DFT results

Q: What does PET-OMat-S+D3(BJ) (machine-learned potential) give for the Al_{Ge} defect in Ba2Ge [Pnma] (1/8 substitution)?
A: The substitution energy is 1.6 eV.

Q: What does r2SCAN give for the Zn_{Al} defect (6-fold site) in delta-Al3Pd2 (1/18 substitution)?
A: The substitution energy is 0.7 eV.

Q: What does PBEsol give for the Ga_{Zn} defect (site 2 of 5) in Zn5MgO6 [P3m1] (1/15 substitution)?
A: The substitution energy is -0.2 eV.

Q: What does PET-MAD-S 1.6 (machine-learned potential) give for Ti substituting for Nb in Nb [Im-3m] (1 in 32)?
A: The substitution energy is 0.0 eV.

Task: estimate the PBEsol result for the F_{O} defect in ZnO (zinc oxide) [P4_2/mnm] (1/16 substitution).
Answer: substitution energy 0.0 eV

Q: What does SevenNet-l3i5 (machine-learned potential) give for Sb substituting for Si (next to 4 Co and 6 Ni) in CoNi3Si2 [Pmc21] (1 in 8)?
A: The substitution energy is 1.9 eV.

Q: What does PBE give for the Ti_{Lu} defect in Al8CoLu2 [Cmmm] (1/6 substitution) (remark: doubtful: it includes the strain energy of another functional's geometry)?
A: The substitution energy is 0.3 eV.

Q: What does SevenNet-0 (machine-learned potential) give for the In_{Ge} defect (next to 1 Co, 6 Ge and 3 Ru) in NiCoRuGe6 [P3m1] (1/24 substitution)?
A: The substitution energy is -0.1 eV.